Computed values

Formula, Space group, System, Method, Result
Ge₂V, "P6₂22, no. 180", -, r²SCAN, ρ_calc 7.52 g cm⁻³; energy relative to competing phases 95 meV atom⁻¹; cohesive energy (E_coh) 4.27 eV atom⁻¹; D(EF) 0.38 per eV per atom
SbSn₃Te₂, "Pnma, no. 62", -, r²SCAN, ρ_calc 6.54 g cm⁻³; energy relative to competing phases 34 meV atom⁻¹; cohesive energy (E_coh) 2.96 eV atom⁻¹; D(EF) 0.35 per eV per atom
Mo₂O₆Sc, "P4₂/mnm, no. 136", spin-paired calculation, r²SCAN, ρ_calc 5.45 g cm⁻³; cohesive energy (E_coh) 6.09 eV atom⁻¹; D(EF) 0.281 per eV per atom
ordered Hf₀.₂₅Zr₀.₇₅O₂, "P1, no. 1", -, r²SCAN, ρ_calc 7.09 g cm⁻³; energy relative to competing phases 18 meV atom⁻¹; cohesive energy (E_coh) 7.59 eV atom⁻¹
alpha-O₉P₂Zr₂, -, -, r²SCAN, ρ_calc 3.72 g cm⁻³; energy relative to competing phases -25 meV atom⁻¹; cohesive energy (E_coh) 6.45 eV atom⁻¹
RuSc₂Zn₃, "R3̄m, no. 166", -, r²SCAN, ρ_calc 6.63 g cm⁻³; energy relative to competing phases 6 meV atom⁻¹; cohesive energy (E_coh) 3.59 eV atom⁻¹; D(EF) 0.56 per eV per atom
In₂MoO₆, "P4₂/mnm, no. 136", -, r2SCAN+rVV10, ρ_calc 6.37 g cm⁻³; energy relative to competing phases 47 meV atom⁻¹; cohesive energy (E_coh) 5.10 eV atom⁻¹
BaSn2, P-3m1, -, r²SCAN, ρ_calc 5.74 g cm⁻³; energy relative to competing phases -50 meV atom⁻¹; D(EF) 0.04 per eV per atom